DFT results

- single Ru adatom on Cu(111) covered by one pseudomorphic Al layer: r2SCAN+rVV10 (remark: this method missed its lab check on metal adatoms; the added element's arrangement is assumed; one such structure, met by chance) ΔE_ads relative to the free atom, after incorporation into or rearrangement of the surface -8.292 eV
- single Ru adatom on the Mo(110) surface whose outermost layer is one-quarter Ag: r2SCAN+rVV10 (remark: this method missed its lab check on metal adatoms; the added element's arrangement is assumed; one such structure, met by chance) ΔE_ads relative to the free atom, after incorporation into or rearrangement of the surface -7.230 eV
- single cobalt adatom at an A-type step, with its square microfacet, on Al(111): r2SCAN+rVV10 (remark: this method missed its lab check on metal adatoms; one such structure, met by chance) ΔE_ads relative to the free atom, after incorporation into or rearrangement of the surface -5.055 eV
- single ruthenium adatom at a B step with a triangular microfacet on Ru(0001), with Mg in every third edge site: PBEsol (remark: the same calculation in r2SCAN+rVV10 missed its lab check on metal adatoms; functionals disagree on its spin; the added element's arrangement is assumed; one such structure, met by chance) ΔE_ads relative to the free atom, after incorporation into or rearrangement of the surface -7.123 eV
- a single Ir adatom at a B step (with a triangular microfacet), with Ge in every second site of its edge, of Ir(111): r2SCAN+rVV10 (remark: this method missed its lab check on metal adatoms; the program warned about an electronic state; the added element's arrangement is assumed; one such structure, met by chance) ΔE_ads relative to the free atom, after incorporation into or rearrangement of the surface -7.813 eV
- molybdenum adatom on silver (110): r2SCAN+rVV10 (remark: this method missed its lab check on metal adatoms; one such structure, met by chance) ΔE_ads relative to the free atom, after incorporation into or rearrangement of the surface -2.813 eV
- single tungsten adatom at an A-type step, with its square microfacet, on Pt(111): PBEsol (remark: the same calculation in r2SCAN+rVV10 missed its lab check on metal adatoms; one such structure, met by chance) ΔE_ads relative to the free atom, after incorporation into or rearrangement of the surface -9.696 eV
- lone boron adatom on monolayer MoS2: r2SCAN+rVV10 (remark: not checked against measurements; one such structure, met by chance) ΔE_ads relative to the free atom, after incorporation into or rearrangement of the surface -3.442 eV
- isolated W adatom at the B-type step (triangular microfacet) on Au(111): r2SCAN+rVV10 (remark: this method missed its lab check on metal adatoms; probably depends on the cell's size; one such structure, met by chance) ΔE_ads relative to the free atom, after incorporation into or rearrangement of the surface -5.502 eV
- single Mo adatom on the Ta(110) surface whose outermost layer is one-quarter Mg: r2SCAN+rVV10 (remark: this method missed its lab check on metal adatoms; the added element's arrangement is assumed; one such structure, met by chance) ΔE_ads relative to the free atom, after incorporation into or rearrangement of the surface -6.695 eV